Calculated properties

With r2SCAN meta-GGA, we obtain for the Σ5 (210)[001] symmetric tilt coincidence-site-lattice boundary in CsCl-type RuAl with Ru occupying the Al site (substituting on the most open Al site, one antisite atom per 1.19 nm²) (remark: not checked against measurements) an E_seg relative to a substitutional site in bulk RuAl (negative if bound) of -0.53 eV.